DFT results

an S vacancy with added 2 H near the interface of amorphous HfO2 on monolayer MoS2, 1.5 Å into the monolayer MoS2 from interface 1 | r²SCAN+rVV10 (remark: one site in one model; the passivant doesn't stay bonded at the defect; its depth differs with its charge; a broken-symmetry spin state; the same calculation in HSE06 missed its lab check) | trap level Et(+2/+1) measured from EV of the MoS2 monolayer: 1.11 eV